Within r²SCAN, a neutral missing Zr atom (v_Zr) in orthorhombic ordered Hf0.5Zr0.5O2 in Pmn21 (24-site supercell) is found to have a total magnetization of the cell of 4.002 μB and a maximum site-projected spin moment of 0.689 μB.
A neutral missing In atom (v_In) in hexagonal In2GaAlO6 in P-6m2 (30-site supercell) was studied in revPBE, where its total magnetization of the cell equals 3 μB and its maximum site-projected spin moment equals 0.367 μB.